Simulation summary

| Crystal | Symmetry | Case | Functional | Remark | Result |
|---|---|---|---|---|---|
| 4H-silicon carbide | - | interstitial silicon, net spin moment: 0 μB for charge +4, 1 μB for charge +3, metastable defect configuration for charge +4 | DD-r2SCAN | one charge is never the lowest (negative U); an unsure charge correction | transition level ε(+3/+4) measured from the VBM 0.11 eV; transition level ε(+3/+4) measured down from the CBM 3.39 eV |
| diamond cubic silicon | - | gold on a lattice site complexed with indium on a lattice site, spin magnetic moments of 1 and 2 μB in charge states +1 and 0, respectively | HISS | the spin is unsure; this method missed its lab check | transition level ε(0/+1) measured from the VBM 0.24 eV; transition level ε(0/+1) measured down from the CBM 1.18 eV |
| 3R-molybdenum disulfide | - | germanium replacing sulfur, Wyckoff 3a site, 3-fold coordinated by Mo, mean neighbour distance 2.40 Å | DD-RSH-CAM | - | transition level ε(-2/-1) measured from the VBM 0.84 eV; transition level ε(-2/-1) measured down from the CBM 0.54 eV |
| corundum (alumina) | - | tantalum interstitial defect | hybrid DFT (HSE06) | a lower state may be missing; the guest may have taken a host atom's site; spin-orbit coupling matters here, and is left out; less sure for a partly filled d or f shell; the host's gap may be too narrow; this method missed its lab check | transition level ε(+3/+4) measured from the VBM 4.29 eV; transition level ε(+3/+4) measured down from the CBM 3.82 eV |
| wurtzite aluminum nitride | - | arsenic replacing aluminum, lowest-energy structure taken separately for each charge | hybrid DFT (HSE06) | not checked against measurements | transition level ε(0/+2) measured from the VBM 3.28 eV; pressure coefficient of ε(+2/0) − E<sub>V</sub> 20 meV/GPa; rate of change with pressure of E<sub>C</sub> − E<sub>T</sub> for the (+2/0) level 24 meV/GPa |
| monoclinic HfO2 | P21/c | N on O's site next to interstitial H, on the O site with 3 Hf neighbours at a mean 2.08 Å, net spin 0 μB at charge +2 and 1 μB at charge +1 | DFT (r2SCAN) | one charge is never the lowest (negative U); this method missed its lab check | transition level ε(+1/+2) measured from the VBM 0.98 eV; transition level ε(+1/+2) measured down from the CBM 3.61 eV |
| β-gallium oxide | C2/m | carbon replacing oxygen, at the O site with 3 Ga neighbors (average distance 1.87 Å), spin moment 1 μB in the +1 charge state and 0 μB in the 0 charge state | HISS | one charge is never the lowest (negative U); this method missed its lab check | transition level ε(0/+1) measured from the VBM 2.56 eV; transition level ε(0/+1) measured down from the CBM 2.83 eV |
| zinc-blende SiGe | F-43m | interstitial H, an ordered alloy, net spin 0 μB at charge +1 and 1 μB at charge 0, in a metastable form at charge 0 | DD-r2SCAN | one charge is never the lowest (negative U) | transition level ε(0/+1) measured from the VBM 0.77 eV; transition level ε(0/+1) measured down from the CBM 0.33 eV |